According to r2SCAN+rVV10, Zr(0001) (P6_3/mmc) on top of GaPO4(0001) (P3_121) has a shortest distance across of 2.22 Å. Measurements on BN (phase not stated) find a band gap of 6.4 eV (300 K, indirect). At the dielectric-dependent hybrid r2SCAN level, hexagonal boron nitride [P6_3/mmc, No. 194] shows a theoretical band gap of 6.66 eV. According to r2SCAN+rVV10 with HSE06 band edges, a film of PrMg(100) (Pm-3m) on Ca2SiO4(100) (Pnma) (remark: this method failed a lab check: a barrier's change between two metals on one substrate; 4f levels left out) has an electron barrier of 0.92 eV and a hole barrier of 5.01 eV. At the r2SCAN+rVV10 with HSE06 band edges level, the PdTe2/HfSe2 monolayer contact (remark: this method failed a lab check: a barrier's change between two contacts, against spectra) shows an electron barrier of 0.275 eV and a hole barrier of 0.861 eV.